Computed values

K3NaS2 (P-4m2) by HSE06+BSE -> binding energy of the lowest zero-momentum exciton 0.684 eV, lowest bright exciton energy 2.653 eV, 589 nm refractive index with excitonic contributions included 2.253
barium silicofluoride (Fm-3m), +4.5% biaxial strain in the (001) plane by HSE06+BSE -> binding energy of the lowest zero-momentum exciton 2.167 eV, lowest bright exciton energy 7.094 eV, 589 nm refractive index with excitonic contributions included 1.366
Rb2H2Te (C2/c) by HSE06+BSE -> binding energy of the lowest zero-momentum exciton 0.880 eV, lowest bright exciton energy 3.120 eV, 589 nm refractive index with excitonic contributions included 2.275
SrCa2F6 (P-31m) by G0W0+BSE (remark: doubtful: differences from other cells or methods may come from unequal k-meshes, smearings or other settings) -> binding energy of the lowest zero-momentum exciton 1.571 eV
monoclinic InVO4 (C2/m) by HSE06+BSE -> binding energy of the lowest zero-momentum exciton 1.663 eV, lowest bright exciton energy 3.711 eV, 589 nm refractive index with excitonic contributions included 2.061
lutetium orthoaluminate (P21/m), on the lattice of ScAlO3 by HSE06+BSE (remark: doubtful) -> binding energy of the lowest zero-momentum exciton 0.938 eV, lowest bright exciton energy 5.734 eV, 589 nm refractive index with excitonic contributions included 1.883; vs lab value: unstrained LuAlO3 (Pnma): refractive index 1.94 (298 K, Ce-activated)
CsSnO6I (P312) by HSE06+BSE -> binding energy of the lowest zero-momentum exciton 1.671 eV, 589 nm refractive index with excitonic contributions included 1.811
SrPbF4 (R-3m), on the lattice of SrCaF4 by HSE06+BSE -> binding energy of the lowest zero-momentum exciton 1.102 eV, lowest bright exciton energy 5.101 eV, 589 nm refractive index with excitonic contributions included 1.849